Computed values

D023 hafnium trialuminide, niobium substitutional on hafnium (Nb$_{\mathrm{Hf}}$), doped with 12.5% niobium by r²SCAN => density of states within about 0.4 eV of the Fermi level 0.271 states/eV per atom
WMoS2Se2 (space group P-6m2), Te substituting for Se, 1 in 8 by r2SCAN+D3(BJ) => substitution energy 1.01 eV
rhombohedral ordered Na$_{0.5}$Li$_{0.5}$NbO$_3$ (space group R3), tungsten substitutional on niobium (W$_{\mathrm{Nb}}$) (3-fold site), site fraction 1/8 by PBEsol => lattice constant a 5.269 Å, lattice constant c 14.77 Å, mean distance from the doped site to its 3 nearest neighbours 1.893 Å, change in volume per atom -0.432 %
tetragonal NiCuAl$_2$ (space group P4/mmm), platinum substitutional on copper (Pt$_{\mathrm{Cu}}$), doped with 25% platinum by PBE => density of states within about 0.4 eV of the Fermi level 0.278 states/eV per atom
TaAsP (space group C2/m), (010) surface, 10.0 Å film by r2SCAN+rVV10 (remark: doubtful: it includes the strain energy of another functional's geometry) => surface energy 2.09 J/m2
orthorhombic Cd$_2$Ag$_2$AsPO$_8$ (space group Amm2) by LDA => formation energy -1.38 eV/atom
monoclinic ordered In$_{0.8}$Al$_{0.2}$As$_{0.4}$P$_{0.4}$Sb$_{0.2}$ (space group C2) by PBE+D3(BJ) => formation energy -0.19 eV/atom
orthorhombic Ti$_4$NbN$_5$ (space group Immm), (001) facet, 15.2 Å thick film by PBE => surface energy 2.52 J/m2
monoclinic ordered CdSnAs$_{0.5}$P$_{1.5}$ (space group C2) by PBEsol => formation energy -0.08 eV/atom
hexagonal Be$_5$Zr (space group P6/mmm), neutral interstitial boron atom (B$_{\mathrm{i}}$), Zr-rich limit, 54-atom supercell by PBE => formation energy 2.23 eV
Bi$_4$Sb$_2$Te$_9$, neutral bismuth on the antimony site (Bi$_{\mathrm{Sb}}$) in a sheet, 30 atoms/cell by HSE06@PBE => electron affinity 4.21 eV
epsilon-iron, (0001) facet, 21.1 Å thick film by PBE (remark: doubtful) => density of states within about 0.2 eV of the Fermi level 1.355 states/eV per atom